DFT results

Formula	Symmetry	Method	Remark	Calculated band gap [eV]
YbSbO4	I41/amd, tetragonal	DD-r2SCANH	4f levels left out	5.25
Ca2RuCoSn4	Amm2, orthorhombic	HISS+SOC	-	0.00